Computed values

[LAK on r²SCAN geometries] amorphous 1:1:2 indium-gallium-zinc oxide, Zn atom (bonded to 4 O; 2.90 Å from the defect) at an O vacancy holding one H (charge +1; as H on metal; the missing O was bonded to 1 In and 2 Zn; nearest metals Zn at 1.8 Å, In at 2.0 Å, Zn at 2.8 Å, Zn at 2.9 Å and Zn at 3.0 Å) (remark: such values missed their lab check; a learned potential made the glass): quadrupole coupling C_Q of ⁶⁷Zn = 28.2 MHz
[r²SCAN+rVV10 with HSE06 band edges] 2H-Se₂W, cadmium substitutional on tungsten (remark: such peaks were too low in GaN): emission peak if radiative (electron capture at charge 0) = 1.00 eV
[a collision-limit estimate on PBE0-D3(BJ)] the gas-phase reaction Cu(Me-amd)2 → Cu(Me-amd) + Me-amd, Me-amd: N,N'-dimethylacetamidinato (remark: not checked against measurements): log10 of an upper bound on the high-pressure rate constant in s⁻¹ (200 °C) = -11.7, log10 of an upper bound on the high-pressure rate constant in s⁻¹ (300 °C) = -6.2, log10 of an upper bound on the high-pressure rate constant in s⁻¹ (400 °C) = -2.3
[r²SCAN+rVV10] H-precovered 4H-SiC(0001̄) surface with bilayer steps, bare only where the reaction needs open sites, reaction SiHCl3(g) → SiCl3* + H* (dissociative adsorption; SiCl3 goes to the C atom and H to the Si atom) at an atom of a step's edge and the lower terrace's nearest (bare Si and bare C), 2.62 nm² surface cell: length of the new Si-C bond in the product = 2.00 Å, length of the new H-Si bond in the product = 1.50 Å
[rev-vdW-DF2] W/β-Si₃N₄(0001) (single adatom, clean surface), without surface reaction (remark: the same calculation in r2SCAN+rVV10 missed its lab check; the surface is metastable, as it has a lower form): binding energy against the free atom (positive if bound) = 7.06 eV
[ωB97M-V/C-PCM//B3LYP-D4] aqueous-phase reaction of H₃PO₄ with SiH₂(OH)–OSiH₃ (hydrogen silsesquioxane cluster model) that breaks the Si–O bond, with 3 extra explicit water molecules and 1 M etchant, via an associative route (remark: this method missed its lab check): Gibbs energy barrier at 25 °C (largest rise from the reactants or any minimum reached first) = 61.6 kJ/mol, log10 of the Eyring rate per bond in s⁻¹ (25 °C, 1 mol/L of etchant) = 2.0
[GGA-PBEsol] Al,Si-codoped polar orthorhombic (Pca2_1) HfO₂ with Al on 6.25% and Si on 3.12% of the cation sites and compensating vacancies on 1.56% of the O sites, 0 GPa, Hf₂₉Al₂SiO₆₃ quasirandom supercell, single configuration (remark: not checked against measurements; uncertain, as one strain is very soft): Hill bulk modulus = 196 GPa, Hill shear modulus = 70 GPa
[GGA-PBEsol] GaN (wurtzite), Mg content 4.17% and Sn content 4.17% of cation sites, 0 GPa, Ga₄₄Mg₂Sn₂N₄₈ quasirandom supercell, single configuration (remark: not checked against measurements): lattice constant a = 3.202 Å, lattice constant c = 5.210 Å
[harmonic transition-state theory on rev-vdW-DF2] reaction Ru(acac)2(CO)2* → Ru(CH3C(O)CHC(CH2)O)(acac)(CO)2* + H* on Ru(0001) precovered with 7.5 H per nm², 1.59 nm² cell, acac: acetylacetonate (remark: this method missed its lab check on clean surfaces' barriers; any barrier to entering the layer is left out; may be too fast, as any rise to the separated fragments isn't counted): log10 of the reaction probability per collision from the gas (300 °C, if the layer doesn't block it) = 0.0
[rev-vdW-DF2] adsorbed SiH₃F on the Ni-terminated (100) surface of δ-Ni₂Si (axis convention b < a < c) (remark: this method missed its lab check on binding energies): harmonic free energy of adsorption at 10 Pa (200 °C) = -0.61 eV, harmonic free energy of adsorption at 10 Pa (300 °C) = -0.36 eV, harmonic free energy of adsorption at 10 Pa (400 °C) = -0.12 eV
[r²SCAN+rVV10] Ga₀.₇₅Sc₀.₂₅N (wurtzite), Gd content 16.7% of cation sites, no applied stress, one quasirandom Ga₂₈Sc₁₂Gd₈N₄₈ supercell, single-domain homogeneous reversal by way of the h-BN-type structure (remark: this method missed its lab check; real films switch at far lower fields): intrinsic coercive field from the path's steepest slope (forward) = 17.4 MV/cm, intrinsic coercive field from the path's steepest slope (backward) = 18.7 MV/cm
[HSE06 + Boltzmann transport with a constant relaxation time] orthorhombic Ga₂Mg (Pbam), r²SCAN geometry, c < a < b setting (remark: the same calculation in r2SCAN missed its lab check on Hall coefficients for a constant mean free path; so anisotropic that a polycrystal's value can lie far from the mean): ordinary weak-field Hall coefficient at 295 K (negative if electron-like) (field along a) = 1.09 ×10⁻¹⁰ m³/C, ordinary weak-field Hall coefficient at 295 K (negative if electron-like) (field along b) = -0.181 ×10⁻¹⁰ m³/C, ordinary weak-field Hall coefficient at 295 K (negative if electron-like) (field along c) = 7.39 ×10⁻¹⁰ m³/C, ordinary weak-field Hall coefficient at 295 K (negative if electron-like) (averaged over directions) = 2.77 ×10⁻¹⁰ m³/C
[HSE06] Si-I, zinc at a substitutional site complexed with a sodium interstitial, minimum-energy configuration at every charge state: transition level above valence band (0/-1) = 0.30 eV, pressure coefficient of the transition level's height above the valence band (0/-1) = -8 meV/GPa, pressure coefficient of the transition level's depth below the conduction band (0/-1) = -10 meV/GPa
[optB88-vdW//rev-vdW-DF2] the reaction C2H5* → C2H4* + H* on Al/Ni-terminated NiAl(110) (remark: not checked against measurements): reaction energy (each species adsorbed separately) = 0.21 eV
[r²SCAN+rVV10] hydroxylated α-cristobalite SiO₂(101) with 4.9 single silanols per nm², reaction O-MoOCl3* + H2S → O-MoOCl2(SH)* + HCl (co-reactant's ligand exchange; following O-H* + MoOCl4 → O-MoOCl3* + HCl; the grafted Mo is bonded to one O of the surface), 1.63 nm² surface cell: Bader charge of the reacting Mo atom at the transition state = 2.48 e, Bader charge of the reacting Cl atom at the transition state = -0.58 e, Bader charge of the reacting S atom at the transition state = -0.25 e, Bader charge of the reacting H atom at the transition state = 0.33 e
[r²SCAN-D4//ωB97X-D3(BJ)] gas-phase dissociation TiCp(OMe)3 → TiCp(OMe)2 + OCH3 (remark: not checked against measurements): bond dissociation energy at 0 K = 3.63 eV